First-principles data

Formula; Space group; Theory; Result
Cs₂TcI₅Br; I4mm; r2SCAN+rVV10; "electron density-of-states effective mass 2.5 mₑ; N_c at 300 K 9.8e+19 cm^-3; separation between the lowest conduction band and the next one of the same spin 0.07 eV; hole effective mass 0.92 mₑ; m_dh* 1.9 mₑ; valence-band effective DOS at 300 K 6.4e+19 cm^-3"
CsLiUTe3; Cmcm; r2SCAN+rVV10; "electron density-of-states effective mass 3.3 mₑ; N_c at 300 K 1.5e+20 cm^-3; separation between the lowest conduction band and the next one of the same spin 0.00 eV; exchange splitting between the conduction band minima of the two spin channels 1.15 eV; hole effective mass 1.1 mₑ; m_dh* 0.80 mₑ"